Simulation summary

Calculations on ordered Sc$_{0.5}$Al$_{0.25}$In$_{0.25}$N (Pmm2) with PBE (remark: doubtful: it includes the strain energy of another functional's geometry) yield an enthalpy of mixing ΔH$_{mix}$ from the Pmmn end members ScInN$_2$ and ScAlN$_2$ of 66.25 meV per atom.